Computed values

| compound | space group | case | theory | remark | result |
|---|---|---|---|---|---|
| InGaZnO4 (indium gallium zinc oxide) | R3m, rhombohedral | +0.75% biaxial strain in the (0001) plane | r2SCAN meta-GGA | doubtful | direction-averaged hole mass mh (harmonic mean) 1.207 mₑ |
| W2S3Se | Cm, monoclinic | - | DFT-LDA | - | calculated Eg^dir 1.532 eV |
| MoCrO6 | Amm2, orthorhombic | - | r2SCAN+rVV10 | - | average volume per atom 13.8 Å³/atom |
| Ge7Si5 | C2, monoclinic | - | DFT (PBEsol) | - | frequency of the lowest Γ-point optical mode (negative values denote imaginary frequencies) 80.57 1/cm |